Crystal & Space group & System & Functional & Result \\
\hline
CuZn₂AlTe₄ & #121 & - & r2SCAN+rVV10 & D_calc 5.51 g/cc; decomposition energy ΔEd (compound minus competing phases) 0 meV/atom; E_coh 3.12 eV atom⁻¹ \\
Mn₃Nb₆O₁₁ & #164 & start: r²SCAN & G₀W₀@r2SCAN & G0W0 quasiparticle band gap (r2SCAN starting point) 1.15 eV; smallest direct QP gap between same-spin bands from single-shot GW on r2SCAN 1.52 eV; splitting between majority- and minority-spin conduction band minima in r²SCAN-based G0W0 0.00 eV; VBM spin splitting from G0W0 with an r2SCAN starting point 0.00 eV \\
ordered MgTe₀.₇₅Se₀.₂₅ & #115 & - & r²SCAN & lattice thermal conductivity along the most conductive direction at room temperature (BTE, r2SCAN) 12.47 W/m·K \\
Sr2Sb2O7 & Imma & - & r2SCAN+U & incompressibility 149 GPa \\